Computed values

Q: What does PET-OMat-S (machine-learned potential) give for cubic Ca₆AlSnO₂ (#225)?
A: The volume is 22.8 A^3/atom.

Task: estimate the EAM (force field) result for orthorhombic Co₇Ni₅ (#25).
Answer: volume 11.1 A^3/atom

Q: What does TASK give for InAl6P7 (R3m) (+2% uniaxial strain along [11-20])?
A: The me* is 0.35 mₑ.

Task: estimate the BLYP result for Ba2Y2S5 (Ima2).
Answer: hole eff. mass (directional harmonic avg.) 0.547 mₑ

Task: estimate the BEEF-vdW result for orthorhombic LaPtSnSi (#63).
Answer: formation energy -0.91 eV atom⁻¹

Task: estimate the GFN1-xTB (tight binding) result for tetragonal B₂AsP (#115).
Answer: bulk modulus 160 GPa

Task: estimate the PET-OMat-S (machine-learned potential) result for orthorhombic Cr₃Fe (#63) (under biaxial strain of -2.4% in the (001) plane).
Answer: E_strain 15.53 meV/atom and mean in-plane stress σ∥ (positive = tensile) -9.496 GPa

Q: What does r2SCAN+rVV10 give for trigonal Sr₂CoZnO₂Se₂ (#156)?
A: The highest spin magnetic moment among all atomic sites is 2.490 μ_B.